## CsInBr3 (10-10) surface (R-3), 4.7 Å thick
DFT-LDA results
ionisation energy: 5.33 eV

## ScRuNiSi2 (1 0 0) surface (I-4m2), 11.5 Å thick
DFT (PBEsol) results
density of states N(E) averaged over approximately E_F ± 0.2 eV: 0.526 states/eV per atom